Computed values

LAK on r2SCAN geometries predicts that an O atom (bonded to 1 In, 1 Ga and 1 Zn; 2.95 Å from the defect) at interstitial H (charge +1; as a hydroxyl; nearest metals Zn at 2.3 Å, Zn at 2.4 Å, Zn at 2.5 Å, In at 2.5 Å and In at 2.7 Å) in a-InGaZnO4 (remark: such values missed their lab check; a learned potential made the glass) has a quadrupole coupling C_Q of ¹⁷O of 4.06 MHz.